DFT results

1. amorphous ternary oxide containing indium and zinc in a mole ratio of 5 to 1, O atom (bonded to 3 In; 3.06 Å from the defect) at an O vacancy holding one H (charge +1; as H on metal; the missing O was bonded to 3 In and 1 Zn; nearest metals In at 2.1 Å, In at 2.2 Å, In at 2.6 Å, Zn at 3.3 Å and In at 3.4 Å): LAK on r²SCAN geometries (remark: such values missed their lab check; a learned potential made the glass) ¹⁷O quadrupolar coupling constant C_Q 4.91 MHz
2. amorphous In-Zn oxide (In:Zn = 2:1), O atom (bonded to 2 In and 2 Zn; 3.67 Å from the defect) at an O vacancy (charge 0; the missing O was bonded to 3 In and 1 Zn; nearest metals In at 2.0 Å, In at 2.1 Å, In at 2.5 Å, Zn at 2.8 Å and In at 3.0 Å): r2SCAN (remark: such values missed their lab check; a learned potential made the glass; it may ionize in a larger cell) ¹⁷O quadrupolar coupling constant C_Q -2.27 MHz, EFG tensor asymmetry 0.81
3. amorphous ternary oxide containing indium and gallium in a mole ratio of 2 to 1, O atom (bonded to 2 In and 1 Ga; 3.70 Å from the defect) at interstitial H (charge +1; as a hydroxyl; nearest metals In at 2.5 Å, Ga at 2.6 Å, In at 2.6 Å, Ga at 2.8 Å and In at 2.8 Å): LAK on r²SCAN geometries (remark: such values missed their lab check; a learned potential made the glass) ¹⁷O quadrupolar coupling constant C_Q 5.02 MHz
4. amorphous multicomponent oxide with In, Ga and Zn cations in a mole ratio of 3:2:1, O atom (bonded to 3 In and 1 Zn at 1.99 to 2.20 Å), melt-quench model no. 5, without defects: LAK on r²SCAN geometries (remark: such values missed their lab check; a learned potential made the glass) ¹⁷O quadrupolar coupling constant C_Q -1.67 MHz